Computed values

The reaction Si-H* + MoCl5 → Si-MoCl4* + HCl on α-cristobalite SiO2(101) (Si-H coverage 4.9 nm⁻²) (1.63 nm² of surface per supercell) was studied in r2SCAN+rVV10 (remark: this method missed its lab check on barriers), where its activation energy E_a referenced to the adsorbed state equals 1.24 eV and its transition-state energy relative to the separated reactants equals 0.78 eV.
The etch step (*Si)(*SiH)2SiH + HF(g) + H2O(g) → (*Si)(*SiH)SiHF + *SiH2 + H2O(g) (HF breaking the Si-Si chain bond, with H2O as the proton's relay) on hydrogen-terminated silicon (110) with one Si-H bond per top-layer atom (simulation box with 1.25 nm² in-plane area) was studied in HSE06-D3(BJ)//r2SCAN+rVV10 (remark: r2SCAN+rVV10 missed its lab check on barriers; a lower path may exist), where its forward barrier from the adsorbed state equals 2.22 eV, its transition-state energy relative to the separated reactants equals 1.57 eV and its reverse barrier height measured from the adsorbed product state equals 1.82 eV.